Simulation summary

Formula, Symmetry, Case, Functional, Result
zinc oxide, P6_3mc, -, DFT (r2SCAN), lowest Γ-point phonon frequency excluding acoustic modes (imaginary reported as negative) 48.44 cm-1
BaHfP2O8, P-3m1, -0.75% biaxial strain in the (0001) plane, DFT (r2SCAN), "lowest Γ-point phonon frequency excluding acoustic modes (imaginary reported as negative) -91.78 cm-1; relative permittivity εr (electronic contribution, averaged over directions) 2.854; zero-frequency electronic refractive index (directional average) 1.689; extraordinary minus ordinary refractive index 0.009"
Sn2Pb3S2Se3, R3m, "(11-20) biaxial strain, ε = -1.5%", DFT (PBEsol), lowest Γ-point phonon frequency excluding acoustic modes (imaginary reported as negative) 35.20 cm-1
GaAgPtPd, I4/mmm, "(001) biaxial strain, ε = +2%", DFT (r2SCAN), lowest Γ-point phonon frequency excluding acoustic modes (imaginary reported as negative) 76.74 cm-1